Crystal; Functional; Modulus of rigidity (Hill average) [GPa]; Modulus of elasticity (Hill average) [GPa]; C11 [GPa]; C12 [GPa]; C13 [GPa]; C33 [GPa]
chalcopyrite ZnGeN2; PET-OMat-S (machine-learned potential); 94.86; 237.2; 238.6; 112.0; 123.2; 229.3